Simulation summary

At the HSE06@PBE level, ZrWO5 (I4mm, tetragonal) shows a calculated minimum direct band gap of 3.164 eV.

At the PET-MAD-S 1.6 (machine-learned potential) level, a sheet of C (+2% uniaxial strain in its plane, at right angles to a shortest lattice vector, other dimensions held) shows a strain-induced change in total energy of 9.372 meV per atom and an in-plane uniaxial stress (+ tensile, − compressive) of 5.705 N/m.

At the GFN1-xTB (tight binding) level, CuPt-ordered Ga0.5Al0.5As (R3m, rhombohedral) shows a Voigt–Reuss–Hill shear modulus of 28.98 GPa, a Hill-averaged Young's modulus of 75.11 GPa, a νH of 0.296, a Vickers hardness predicted by an empirical model of 4.375 GPa, a polycrystalline P-wave velocity of 4.722 km s⁻¹ and a S-wave velocity of the polycrystalline material of 2.542 km s⁻¹.

At the GGA-PBEsol level, ordered SnZr0.5Ti0.5O3 (P4/mmm, tetragonal) shows a heat of formation of -2.3 eV per atom.

At the PBE+D4 level, ordered InP0.5As0.25Sb0.25 (P-4m2, tetragonal) (under 6 GPa) (remark: without LO-TO splitting) shows a top zone-centre optical mode of 338 cm⁻¹.

At the MACE-MPA-0 (machine-learned potential) level, NbWCSi (P4/mmm, tetragonal) shows a heat of formation of 0.4 eV per atom.

At the GGA-PBEsol level, Ni4HfZrSi4 (Cmmm) (+0.5% uniaxial strain along [010]) shows an a-axis lattice constant of 5.256 Å, a b lattice parameter of 9.661 Å, a cell length c of 5.253 Å, a density of 7.679 g/cm3, a mean nearest-neighbour distance of 2.370 Å and a minimum first-shell coordination distance d_min of Zr of 2.868 Å.

At the GGA-PBEsol level, MgCu3O4 (P-43m) shows a net magnetization of 0.0 μ_B/atom.